{"formula": "TiSi2", "sg": "Fddd, No. 70", "case": "freestanding (010) thin film (t = 0.62 nm), with a the shortest axis and c the longest, 9 atomic layers, both faces Si-terminated and cut 0.72 Å above the next Ti layer, with 4.9 O atoms/nm² adsorbed in an ordered layer on the top face, 300 K, current along [10-1]", "xc": "RPBE on rescaled r2SCAN geometries", "remark": "not checked against measurements; very sensitive to the Fermi level", "ballistic conductance per width (Fermi level shifted by -0.2 eV) [G₀/nm]": 1.58, "ballistic conductance per width (Fermi level shifted by -0.1 eV) [G₀/nm]": 1.25, "ballistic conductance per width (Fermi level shifted by +0.1 eV) [G₀/nm]": 2.45, "ballistic conductance per width (Fermi level shifted by +0.2 eV) [G₀/nm]": 2.77}
{"formula": "amorphous mixed oxide of indium, gallium and zinc in the atomic proportions 3:2:1", "case": "Zn atom (bonded to 5 O at 1.97 to 2.16 Å), defect-free, quenched sample 6", "xc": "LAK on r2SCAN geometries", "remark": "such values missed their lab check; a learned potential made the glass; the sign means little, as η is near 1", "quadrupole coupling C_Q of ⁶⁷Zn [MHz]": -18.1}
{"formula": "vapor-phase oxidative addition (OA) step CoCl2 + CH3OH → CoH(CH3O)Cl2", "xc": "ωB97X-D3(BJ)", "remark": "a species has a lower, rearranged form; a species is a high-lying doublet, not what would really form", "O-H distance (broken bond, in the product) [Å]": 2.35, "O-H Mayer bond order (broken bond, in the product)": 0.03, "Co-O distance (new bond in the product) [Å]": 1.69, "Co-O Mayer bond order (new bond in the product)": 1.09, "Co-H distance (new bond in the product) [Å]": 1.40, "Co-H Mayer bond order (new bond in the product)": 0.83}
{"formula": "MgO", "case": "magnesium vacancy paired with a scandium-on-magnesium substitution, charge 0, spin 1/2, about Cs symmetry, nucleus: Mg with 6 O at 2.01 to 2.22 Å, 2.22 Å from the atom with the most spin", "xc": "r2SCAN on HSE06 geometries", "remark": "HSE06, which gave the structure, may spread the hole too far", "quadrupole coupling eQVzz/h of ²⁵Mg [MHz]": 4.02, "net spin on the atom (in its Voronoi cell) [electrons]": 0.005}
{"formula": "Al(CH3)3(ads) → Al(CH3)2(ads) + CH3(ads) on I-covered Mo(110), initial I coverage 5.3 atoms nm⁻²", "case": "1.12 nm² cell", "xc": "harmonic transition-state theory on rev-vdW-DF2", "remark": "this method missed its lab check on clean surfaces' barriers; getting through the layer probably has a higher barrier; DFT didn't follow the whole path; may be too fast, as any rise to the separated fragments isn't counted", "log10 of the forward rate constant in s⁻¹ (200 °C)": 9.1, "log10 of the forward rate constant in s⁻¹ (300 °C)": 9.1, "log10 of the forward rate constant in s⁻¹ (400 °C)": 9.2, "log10 of the reaction probability per collision from the gas (300 °C, if the layer doesn't block it)": -3.9}
{"formula": "CoSi2", "sg": "Fm-3m, No. 225", "case": "vacancy-mediated platinum diffusion, starting from Pt on Si's site and a vacancy of Si, whose lowest pair has Pt moved to Co's site", "xc": "RPBE on r2SCAN geometries", "remark": "not checked against measurements; a structure wasn't relaxed in its final electronic state; an upper bound; activation energies built on it missed their lab check", "migration barrier (in all three dimensions) [eV]": 1.85, "top of the highest hop in which the guest moves (above the lowest guest-vacancy pair) [eV]": 1.74}
{"formula": "GaAs", "case": "gold-on-gallium substitution, net spin 3 μB at charge +1 and 2 μB at charge 0", "xc": "DD-r2SCAN", "remark": "the spin is unsure", "mass-weighted displacement ΔQ between the charge states (+1/0) [amu^½ Å]": 2.87, "largest displacement of an atom between the charge states (+1/0) [Å]": 0.12}
{"formula": "SiH2Cl2* → SiHCl2* + H* on Cl-precovered, Si-terminated NbSi2(10-12) (9.1 Cl/nm²)", "case": "1.53 nm² cell", "xc": "harmonic transition-state theory on rev-vdW-DF2", "remark": "this method missed its lab check on clean surfaces' barriers; the surface itself rearranges; the layer rearranges into a lower form than its reference; an adsorbed state may be short-lived; it may split as it lands; the layer has a lower arrangement that the search missed; counts from the reactant's rearranged layer; the top may be too high, as its layer is in a higher form than the reactant's; the search may have missed a lower arrangement of the layer; may include a further rebuilding of the surface; the barrier may be far too high, as the top wasn't joined to the reactant; no saddle, as the path falls straight to the products", "log10 of the forward rate constant in s⁻¹ (200 °C)": -3.2, "log10 of the forward rate constant in s⁻¹ (300 °C)": -0.8, "log10 of the forward rate constant in s⁻¹ (400 °C)": 0.8}
{"formula": "AlN in the flat-layer P6_3/mmc-type hexagonal structure (planarity imposed), with Mg on 8.33% and Si on 8.33% of cation sites", "case": "clamped to the wurtzite phase's (0001) plane at +2% biaxial strain, one quasi-random Al40Mg4Si4N48 cell", "xc": "r2SCAN+rVV10", "effective coordination number of N": 3.9, "mean bond length of N [Å]": 1.869}
{"formula": "cubic Dy2O3", "case": "interstitial silver atom", "xc": "r2SCAN", "remark": "the guest may have taken a host atom's site", "Bader charge of the Ag atom (defect charge -1) [e]": -0.50}
{"formula": "decomposition of adsorbed MoF5 to adsorbed MoF4 and adsorbed F on silicon-terminated Mo3Si(110) with 17.7 preadsorbed silicon atoms per square nanometer", "case": "1.35 nm² cell", "xc": "harmonic transition-state theory on RPBE//rev-vdW-DF2", "remark": "the barrier may be too high, as the path starts above the reactants' lowest state; the surface itself rearranges; the search may have missed a lower arrangement of the layer; the barrier may be too low, as DFT didn't follow the whole path", "log10 of the reaction probability per collision from the gas (300 °C)": -2.9}
{"formula": "gaseous YCl2(OSiMe3)", "case": "name: dichloro(trimethylsiloxo)yttrium", "xc": "binary-encounter-Bethe (BEB) theory on G0W0 levels//ωB97X-D3(BJ)", "remark": "not checked against measurements", "total electron-impact ionization cross section at 12 eV [Å²]": 0.524, "total electron-impact ionization cross section at 15 eV [Å²]": 3.74, "total electron-impact ionization cross section at 20 eV [Å²]": 9.99, "total electron-impact ionization cross section at 30 eV [Å²]": 18.1, "total electron-impact ionization cross section at 50 eV [Å²]": 24.5, "total electron-impact ionization cross section at 70 eV [Å²]": 25.7}